DFT results

Compound  Space group  Functional  Result
PtAgAu<sub>2</sub>  P4/mmm  r²SCAN  EFG tensor eigenvalue V<sub>zz</sub> for Pt -0.78 ×10²¹ V/m²; EFG asymmetry (Pt) 0.00; EFG tensor eigenvalue V<sub>zz</sub> for Au 1.26 ×10²¹ V/m²; EFG asymmetry (Au) 0.00
MoIrGa  I4mm  r²SCAN  EFG tensor eigenvalue V<sub>zz</sub> for Ir 5.25 ×10²¹ V/m²; EFG asymmetry (Ir) 0.00
KCuAu<sub>2</sub>S<sub>2</sub>  C2/m  r²SCAN+rVV10  EFG tensor eigenvalue V<sub>zz</sub> for Au -44.0 ×10²¹ V/m²; EFG asymmetry (Au) 0.10; magnitude of e²qQ/h at the Au site 582 MHz; position of the highest-frequency peak in the gold NQR spectrum 291 MHz
Ba<sub>2</sub>RhPtGa<sub>6</sub>  R-3m  r²SCAN  EFG tensor eigenvalue V<sub>zz</sub> for Pt 4.98 ×10²¹ V/m²; EFG asymmetry (Pt) 0.00
LaGd<sub>2</sub>Mg<sub>3</sub>Ir<sub>2</sub>Pt  Amm2  r²SCAN  EFG tensor eigenvalue V<sub>zz</sub> for Pt 7.52 ×10²¹ V/m²; EFG asymmetry (Pt) 0.62
PdPt<sub>4</sub>Sb<sub>2</sub>  P4/mmm  r²SCAN  EFG tensor eigenvalue V<sub>zz</sub> for Pt 12.6 ×10²¹ V/m²; EFG asymmetry (Pt) 0.28
Ir<sub>2</sub>ZnAl<sub>8</sub>  C2/m  r²SCAN  EFG tensor eigenvalue V<sub>zz</sub> for Ir 6.88 ×10²¹ V/m²; EFG asymmetry (Ir) 0.37; magnitude of e²qQ/h at the Ir site 136 MHz; position of the highest-frequency peak in the iridium NQR spectrum 69.4 MHz
La<sub>2</sub>AgAuZn<sub>4</sub>  Amm2  r²SCAN  EFG tensor eigenvalue V<sub>zz</sub> for Au 24.8 ×10²¹ V/m²; EFG asymmetry (Au) 0.41; magnitude of e²qQ/h at the Au site 327 MHz; position of the highest-frequency peak in the gold NQR spectrum 168 MHz
Ni<sub>2</sub>MnIrO<sub>8</sub>  Cmmm  r²SCAN+U  EFG tensor eigenvalue V<sub>zz</sub> for Ir -21.8 ×10²¹ V/m²; EFG asymmetry (Ir) 0.24; magnitude of e²qQ/h at the Ir site 430 MHz; position of the highest-frequency peak in the iridium NQR spectrum 217 MHz
Ta3V3Pt2  R32  r²SCAN  EFG tensor eigenvalue V<sub>zz</sub> for Pt 0.71 ×10²¹ V/m²; EFG asymmetry (Pt) 0.39
ScRuAuZn  Pmmm  r²SCAN  EFG tensor eigenvalue V<sub>zz</sub> for Au 27.4 ×10²¹ V/m²; EFG asymmetry (Au) 0.16; magnitude of e²qQ/h at the Au site 362 MHz; position of the highest-frequency peak in the gold NQR spectrum 182 MHz
Pt3Au  Pm-3m  r²SCAN  EFG tensor eigenvalue V<sub>zz</sub> for Pt 4.05 ×10²¹ V/m²; EFG asymmetry (Pt) 0.00; EFG tensor eigenvalue V<sub>zz</sub> for Au 0.00 ×10²¹ V/m²
AuSe  C2/c  r²SCAN  EFG tensor eigenvalue V<sub>zz</sub> for Au -29.1 ×10²¹ V/m²; EFG asymmetry (Au) 0.82; magnitude of e²qQ/h at the Au site 385 MHz; position of the highest-frequency peak in the gold NQR spectrum 213 MHz
Ti<sub>2</sub>PtGa  P4/mmm  r²SCAN  EFG tensor eigenvalue V<sub>zz</sub> for Pt -9.04 ×10²¹ V/m²; EFG asymmetry (Pt) 0.00
Zr<sub>4</sub>AuC<sub>2</sub>Bi  P-6m2  r²SCAN  EFG tensor eigenvalue V<sub>zz</sub> for Au -31.1 ×10²¹ V/m²; EFG asymmetry (Au) 0.00; magnitude of e²qQ/h at the Au site 411 MHz; position of the highest-frequency peak in the gold NQR spectrum 206 MHz; EFG tensor eigenvalue V<sub>zz</sub> for C 0.03 ×10²¹ V/m²
Ca<sub>2</sub>PtCu<sub>3</sub>Ga<sub>4</sub>  P-4m2  r²SCAN  EFG tensor eigenvalue V<sub>zz</sub> for Pt -3.06 ×10²¹ V/m²; EFG asymmetry (Pt) 0.00
Ti<sub>8</sub>PtCu<sub>3</sub>  P4/mmm  r²SCAN  EFG tensor eigenvalue V<sub>zz</sub> for Pt -7.97 ×10²¹ V/m²; EFG asymmetry (Pt) 0.00
IrPd4Zn5  P4/mmm  r²SCAN  EFG tensor eigenvalue V<sub>zz</sub> for Ir 4.18 ×10²¹ V/m²; EFG asymmetry (Ir) 0.00; magnitude of e²qQ/h at the Ir site 82.4 MHz; position of the highest-frequency peak in the iridium NQR spectrum 41.2 MHz
EuPtGe<sub>3</sub>  I4mm  r²SCAN  EFG tensor eigenvalue V<sub>zz</sub> for Pt -7.07 ×10²¹ V/m²; EFG asymmetry (Pt) 0.00
LaIr<sub>2</sub>Zn<sub>9</sub>  I4<sub>1</sub>/amd  r²SCAN  EFG tensor eigenvalue V<sub>zz</sub> for Ir 17.4 ×10²¹ V/m²; EFG asymmetry (Ir) 0.59; magnitude of e²qQ/h at the Ir site 344 MHz; position of the highest-frequency peak in the iridium NQR spectrum 182 MHz
CuIrS<sub>4</sub>  P2<sub>1</sub>/c  r²SCAN  EFG tensor eigenvalue V<sub>zz</sub> for Ir -5.53 ×10²¹ V/m²; EFG asymmetry (Ir) 0.85
ErAuSn  P6<sub>3</sub>mc  r²SCAN  EFG tensor eigenvalue V<sub>zz</sub> for Au 2.81 ×10²¹ V/m²; EFG asymmetry (Au) 0.00; magnitude of e²qQ/h at the Au site 37.1 MHz; position of the highest-frequency peak in the gold NQR spectrum 18.6 MHz
Cu<sub>5</sub>Au  P4/mmm  r²SCAN  EFG tensor eigenvalue V<sub>zz</sub> for Au 9.06 ×10²¹ V/m²; EFG asymmetry (Au) 0.00; magnitude of e²qQ/h at the Au site 120 MHz; position of the highest-frequency peak in the gold NQR spectrum 59.9 MHz
Pt<sub>9</sub>AuAl<sub>2</sub>  P4/mmm  r²SCAN  EFG tensor eigenvalue V<sub>zz</sub> for Au 3.59 ×10²¹ V/m²; EFG asymmetry (Au) 0.00; magnitude of e²qQ/h at the Au site 47.5 MHz; position of the highest-frequency peak in the gold NQR spectrum 23.8 MHz
CrIr3  P63/mmc  r²SCAN  EFG tensor eigenvalue V<sub>zz</sub> for Ir 4.77 ×10²¹ V/m²; EFG asymmetry (Ir) 0.93
SrYIr<sub>4</sub>  F-43m  r²SCAN  EFG tensor eigenvalue V<sub>zz</sub> for Ir -21.1 ×10²¹ V/m²; EFG asymmetry (Ir) 0.00; magnitude of e²qQ/h at the Ir site 416 MHz; position of the highest-frequency peak in the iridium NQR spectrum 208 MHz
AuBrF<sub>2</sub>  Pnna  r²SCAN+rVV10  EFG tensor eigenvalue V<sub>zz</sub> for Au -8.49 ×10²¹ V/m²; EFG asymmetry (Au) 0.07; magnitude of e²qQ/h at the Au site 112 MHz; position of the highest-frequency peak in the gold NQR spectrum 56.2 MHz
Pd<sub>2</sub>PtBi<sub>6</sub>  P-31m  r²SCAN+rVV10  EFG tensor eigenvalue V<sub>zz</sub> for Pd 0.02 ×10²¹ V/m²; EFG tensor eigenvalue V<sub>zz</sub> for Pt -3.68 ×10²¹ V/m²; EFG asymmetry (Pt) 0.00
TlAuThTe<sub>3</sub>  Cmcm  r²SCAN+rVV10  EFG tensor eigenvalue V<sub>zz</sub> for Au -4.22 ×10²¹ V/m²; EFG asymmetry (Au) 0.22; magnitude of e²qQ/h at the Au site 55.8 MHz; position of the highest-frequency peak in the gold NQR spectrum 28.1 MHz
HfPt<sub>5</sub>Al  P4/mmm  r²SCAN  EFG tensor eigenvalue V<sub>zz</sub> for Hf -5.92 ×10²¹ V/m²; magnitude of e²qQ/h at the Hf site 482 MHz; position of the highest-frequency peak in the hafnium NQR spectrum 103 MHz
BaLa<sub>2</sub>O<sub>2</sub>  I4/mmm  r²SCAN+rVV10  EFG tensor eigenvalue V<sub>zz</sub> for Ba -5.53 ×10²¹ V/m²; EFG asymmetry (Ba) 0.00; magnitude of e²qQ/h at the Ba site 31.5 MHz; position of the highest-frequency peak in the barium NQR spectrum 15.8 MHz; EFG tensor eigenvalue V<sub>zz</sub> for La 5.73 ×10²¹ V/m²; EFG asymmetry (La) 0.00
Ni<sub>2</sub>Pt  I4<sub>1</sub>/amd  r²SCAN  EFG tensor eigenvalue V<sub>zz</sub> for Pt 4.48 ×10²¹ V/m²; EFG asymmetry (Pt) 0.17